Calculated properties

fluorine-on-oxygen substitutional defect in amorphous indium-gallium-zinc oxide (In:Ga:Zn molar ratio of 1:3:2), site-averaged / HSE06 (relaxed in HSE06) (remark: a learned potential made the glass; not checked against measurements; a lower hop is often missed; one hop doesn't show how mobile it is; the sites that gave a value needn't be typical) / minimum E_a for a single F hop (q = +1) 1.63 eV
amorphous indium gallium zinc oxide (In:Ga:Zn = 2:1:2 in atomic ratio) with interstitial oxygen, site-averaged / HSE06 (remark: a learned potential made the glass; not checked against measurements; it may sooner change its charge at some sites; a lower hop is often missed) / lowest single-hop barrier (charge -2, the spare oxide ion moves on) 0.60 eV
interstitial O in amorphous In-Ga oxide (In:Ga = 3:1), mean over sites / HSE06 (remark: a learned potential made the glass; not checked against measurements; it may sooner change its charge at some sites; a lower hop is often missed) / lowest single-hop barrier (charge -2, the spare oxide ion moves on) 0.91 eV
vacant O site in amorphous In–Sn oxide (In:Sn = 9:1), site-averaged / HSE06 (relaxed in HSE06) (remark: a learned potential made the glass; not checked against measurements) / lowest one-hop vacancy diffusion barrier, q = +2 0.58 eV
H interstitial in amorphous In-Y-O (In:Y = 5:1), site-averaged / r²SCAN (remark: a learned potential made the glass; not checked against measurements) / lowest barrier for a single proton hop to another O in the +1 charge state 0.67 eV
oxygen vacancy in amorphous In–Sn–Zn–O (In:Sn:Zn = 3:1:2), site-averaged / DD-PBE0 (remark: a learned potential made the glass; not checked against measurements) / lowest one-hop vacancy diffusion barrier, q = +2 0.66 eV
interstitial O in amorphous Ga-Zn oxide (Ga:Zn = 1:1), mean over sites / r²SCAN (remark: a learned potential made the glass; not checked against measurements; it may sooner change its charge at most sites; a lower hop is often missed) / lowest single-hop barrier (charge 0, the O-O bond passes to another pair of O) 0.98 eV